DFT results

| compound | symmetry | functional | result |
|---|---|---|---|
| HfCe2Cs2Se6 | C2/m | r2SCAN+rVV10 | minimum Hf–Se interatomic distance 2.70 Å; minimum Ce–Se interatomic distance 2.97 Å; minimum Cs–Se interatomic distance 3.57 Å |
| InLaS3 | Pnma | DFT-r2SCAN | minimum In–S interatomic distance 2.50 Å; minimum La–S interatomic distance 2.98 Å |